Within LDA, MgCoMn3O8 (P6_3mc) (remark: not the ground state) is found to have a net moment of 0.92 μB per atom.
SrYIr4 (F-43m) was studied in PBEsol (remark: without LO-TO splitting), where its top optical phonon equals 211 cm⁻¹.
Within r2SCAN, SrCa2Cu (P4mm) is found to have a volume of 34.4 Å³ per atom.
Within LDA, Al2B3N5 (Imm2) is found to have a volume of 7.4 Å³ per atom.
scandium sesquitelluride (R-3c) was studied in PBEsol, where its elastic constant C33 equals 85.98 GPa, its elastic constant C44 equals 32.88 GPa, its Poisson's ratio (Hill average) equals 0.295, its longitudinal speed of sound in a polycrystal equals 3.960 km/s, its transverse speed of sound in a polycrystal equals 2.135 km/s and its elastic Debye temperature equals 230.6 K.
Within PBEsol, MgNbRuIr (F-43m) is found to have a bulk modulus of 222 GPa.
IrCuIn4 (P4/mmm) was studied in r2SCAN, where its volume equals 21.1 Å³ per atom.
CaScCu2Pb2 (P-3m1) was studied in MACE-MPA-0 (machine-learned potential), where its bulk modulus equals 51 GPa.
Within rVV10, Ti2Pt2S3Se5 (Pm) (uniaxially strained by +1.5% along [001]) is found to have a lowest optical phonon at the zone centre (negative if imaginary) of -78.02 cm⁻¹.
NbRuCo2 (P4/mmm) (+4.5% shear strain between [001] and [110]) was studied in HSE06, where its lowest optical phonon at the zone centre (negative if imaginary) equals 168.7 cm⁻¹.
Hf6NiGe2 (P-62m) was studied in r2SCAN, where its lowest optical phonon at the zone centre (negative if imaginary) equals 97.61 cm⁻¹.
Within PBEsol, CsMgAgS2 (Cmme) (biaxial ε∥ = +3%, (010) plane) is found to have a lowest optical phonon at the zone centre (negative if imaginary) of 24.98 cm⁻¹.